Computed values

## calcium copper fluoride CaCuF₄ in No. 140
DFT (r2SCAN) results
ρ: 3.99 g/cc
ΔE vs. competing phases: -14 meV atom⁻¹
cohesive energy: 4.64 eV/atom

## barium tantalum oxide Ba₂Ta₂O₇ in No. 71
r²SCAN+rVV10 results
ρ: 7.67 g/cc
ΔE vs. competing phases: 14 meV atom⁻¹
cohesive energy: 7.09 eV/atom

## cobalt gold oxide CoAu₂O₅ in No. 2
DFT (r2SCAN) results
ρ: 7.79 g/cc
ΔE vs. competing phases: 248 meV atom⁻¹
cohesive energy: 3.49 eV/atom
DOS at E_F: 0.11 per eV per atom

## rubidium copper hafnium telluride RbCuHfTe₃ in No. 63
r²SCAN+rVV10 results
ρ: 6.53 g/cc
ΔE vs. competing phases: -13 meV atom⁻¹
cohesive energy: 4.09 eV/atom

## barium aluminum arsenide Ba₃AlAs₃ in No. 64
DFT (r2SCAN) results
ρ: 4.78 g/cc
ΔE vs. competing phases: -46 meV atom⁻¹
cohesive energy: 3.90 eV/atom
measured: density 4.87 g/cm³ (orthorhombic, 200 K, from X-ray cell)

## strontium gold silicide Sr₂Au₃Si in No. 8
DFT (r2SCAN) results
ρ: 9.29 g/cc
ΔE vs. competing phases: 34 meV atom⁻¹
cohesive energy: 3.81 eV/atom
DOS at E_F: 0.48 per eV per atom

## calcium aluminum iridium oxide Ca₇AlIr₁₆O₄₈ in No. 8
DFT (r2SCAN) results
ρ: 7.63 g/cc
ΔE vs. competing phases: 61 meV atom⁻¹
cohesive energy: 5.10 eV/atom

## SmSbO4 in P21/c
DFT (r2SCAN) results
ρ: 7.16 g/cc
ΔE vs. competing phases: -65 meV atom⁻¹

## LaAgAl2 in Cmcm
DFT (r2SCAN) results
ρ: 5.41 g/cc
ΔE vs. competing phases: 45 meV atom⁻¹
cohesive energy: 3.92 eV/atom
DOS at E_F: 0.57 per eV per atom

## mercury zinc selenide HgZn₃Se₄ in No. 215
r²SCAN+rVV10 results
ρ: 6.17 g/cc
ΔE vs. competing phases: 20 meV atom⁻¹
cohesive energy: 2.72 eV/atom

## half-Heusler TiIrSn
DFT (r2SCAN) results
ρ: 10.11 g/cc
ΔE vs. competing phases: 57 meV atom⁻¹
DOS at E_F: 0.87 per eV per atom

## Ag₃SbTe₄ in No. 121
r²SCAN+rVV10 results
ρ: 6.10 g/cc
ΔE vs. competing phases: 81 meV atom⁻¹
cohesive energy: 2.80 eV/atom

## MoCu₃Si₈P₁₂ in No. 1
DFT (r2SCAN) results
ρ: 3.37 g/cc
ΔE vs. competing phases: 110 meV atom⁻¹
cohesive energy: 4.16 eV/atom
DOS at E_F: 0.24 per eV per atom

## aluminum tin oxide Al₂SnO₅ in No. 63
r²SCAN+rVV10 results
ρ: 4.82 g/cc
ΔE vs. competing phases: 110 meV atom⁻¹
cohesive energy: 5.88 eV/atom

## NbO(AsO₄) in No. 85
r²SCAN+rVV10 results
ρ: 4.79 g/cc
ΔE vs. competing phases: -53 meV atom⁻¹
cohesive energy: 5.60 eV/atom

## copper mercury aluminum sulfide CuHg₂AlS₄ in No. 121
DFT (r2SCAN) results
ρ: 5.88 g/cc
ΔE vs. competing phases: 32 meV atom⁻¹
cohesive energy: 3.10 eV/atom

## barium magnesium oxide BaMg₂O₃ in No. 36
DFT (r2SCAN) results
ρ: 4.29 g/cc
ΔE vs. competing phases: 90 meV atom⁻¹
cohesive energy: 5.14 eV/atom

## CdAu₂GeTe₂Se₂ in No. 5
r²SCAN+rVV10 results
ρ: 7.45 g/cc
ΔE vs. competing phases: 124 meV atom⁻¹
cohesive energy: 3.06 eV/atom

## Sr₆Pt intermetallic in No. 62
DFT (r2SCAN) results
ρ: 3.45 g/cc
ΔE vs. competing phases: -10 meV atom⁻¹
cohesive energy: 2.70 eV/atom
DOS at E_F: 0.65 per eV per atom

## Ge26SiTe27 in Fm-3m, no spin
HSEsol results
ρ: 6.36 g/cc

## Ho3GeSe2 in Immm, no spin
r²SCAN+rVV10 results
ρ: 8.50 g/cc
DOS at E_F: 0.255 per eV per atom

## CdAl₃Sb₃Te in No. 160
r²SCAN+rVV10 results
ρ: 4.67 g/cc
ΔE vs. competing phases: 12 meV atom⁻¹
cohesive energy: 3.22 eV/atom

## rocksalt barium telluride
r²SCAN+rVV10 results
ρ: 5.10 g/cc
cohesive energy: 4.48 eV/atom
measured: density 5.13 g/cm³ (298 K), cohesive energy 707 kJ/mol (heats of formation)

## MoAlB MAB phase
DFT (r2SCAN) results
ρ: 6.41 g/cc
ΔE vs. competing phases: -44 meV atom⁻¹
cohesive energy: 5.61 eV/atom
DOS at E_F: 0.22 per eV per atom
measured: density 6.373 g/cm³

## scandium niobate in No. 109, without spin polarization
DFT (r2SCAN) results
ρ: 4.70 g/cc
cohesive energy: 6.96 eV/atom

## manganese scandium vanadium oxide MnSc₇V₈O₃₂ in No. 1
r²SCANh results
ρ: 4.31 g/cc
ΔE vs. competing phases: 47 meV atom⁻¹

## tantalum germanide TaGe in No. 198
DFT (PBEsol) results
ρ: 12.82 g/cc
ΔE vs. competing phases: 12 meV atom⁻¹
DOS at E_F: 0.33 per eV per atom

## sodium palladium oxide Na₂PdO₂ in No. 71
DFT (r2SCAN) results
ρ: 4.57 g/cc
ΔE vs. competing phases: -77 meV atom⁻¹
cohesive energy: 3.63 eV/atom
measured: Na2PdO2 (orthorhombic): density 4.6 g/cm³ (X-ray density, X-ray diffraction)

## barium selenate in No. 88
DFT (r2SCAN) results
ρ: 4.88 g/cc
ΔE vs. competing phases: 23 meV atom⁻¹
cohesive energy: 4.51 eV/atom

## BaSb₂B₂O₇ in No. 155
r²SCAN+rVV10 results
ρ: 5.25 g/cc
ΔE vs. competing phases: 12 meV atom⁻¹
cohesive energy: 5.68 eV/atom

## Ba₃BP₃O₁₂ in No. 73
DFT (r2SCAN) results
ρ: 4.15 g/cc
ΔE vs. competing phases: 3 meV atom⁻¹
cohesive energy: 5.94 eV/atom
measured: density 4.17 g/cm³ (orthorhombic, calculated from X-ray cell)

## C14 Laves phase YRe₂, without spin polarization
DFT (r2SCAN) results
ρ: 13.75 g/cc
cohesive energy: 6.63 eV/atom
DOS at E_F: 0.71 per eV per atom